DFT results

When Co3Pt7 (space group C2/m) is calculated with GGA-PBEsol, the mean spin polarisation of a current that phonons alone scatter is 40 %, the largest spin polarisation along any direction of a current that phonons alone scatter is 48 %, the size of the mean spin polarisation of a current that phonons alone scatter is 40 % and the phonon-limited resistivity at 300 K along the best direction is 9.41 μΩ cm.
We ran GGA-PBEsol on FeCo5 (space group Cmmm) and found that its mean spin polarisation of a current that phonons alone scatter is 92 %, its largest spin polarisation along any direction of a current that phonons alone scatter is 92 %, its size of the mean spin polarisation of a current that phonons alone scatter is 92 % and its phonon-limited resistivity at 300 K along the best direction is 2.32 μΩ cm.
When Fe4CoAl2 (space group R-3m) is calculated with GGA-PBEsol, the mean spin polarisation of a current that phonons alone scatter is 26 %, the largest spin polarisation along any direction of a current that phonons alone scatter is 71 %, the size of the mean spin polarisation of a current that phonons alone scatter is 26 % and the phonon-limited resistivity at 300 K along the best direction is 25.69 μΩ cm.
When Fe3Pd4 (space group C2/m) is calculated with GGA-PBEsol, the mean spin polarisation of a current that phonons alone scatter is 96 %, the largest spin polarisation along any direction of a current that phonons alone scatter is 97 %, the size of the mean spin polarisation of a current that phonons alone scatter is 96 % and the phonon-limited resistivity at 300 K along the best direction is 2.88 μΩ cm.
We ran GGA-PBEsol on Mn3Co20B6 (space group Fm-3m) and found that its mean spin polarisation of a current that phonons alone scatter is 43 %, its largest spin polarisation along any direction of a current that phonons alone scatter is 43 %, its size of the mean spin polarisation of a current that phonons alone scatter is 43 % and its phonon-limited resistivity at 300 K along the best direction is 138.71 μΩ cm.
We ran GGA-PBEsol on GdZn (space group Pm-3m) and found that its mean spin polarisation of a current that phonons alone scatter is -44 %, its largest spin polarisation along any direction of a current that phonons alone scatter is 44 %, its size of the mean spin polarisation of a current that phonons alone scatter is 44 % and its phonon-limited resistivity at 300 K along the best direction is 31.01 μΩ cm.
We ran GGA-PBEsol on MnFe14Al (space group Cmmm) and found that its mean spin polarisation of a current that phonons alone scatter is 30 %, its largest spin polarisation along any direction of a current that phonons alone scatter is 32 %, its size of the mean spin polarisation of a current that phonons alone scatter is 30 % and its phonon-limited resistivity at 300 K along the best direction is 30.01 μΩ cm.
When Fe8Al (space group I4/mmm) is calculated with GGA-PBEsol, the mean spin polarisation of a current that phonons alone scatter is 60 %, the largest spin polarisation along any direction of a current that phonons alone scatter is 62 %, the size of the mean spin polarisation of a current that phonons alone scatter is 60 % and the phonon-limited resistivity at 300 K along the best direction is 17.46 μΩ cm.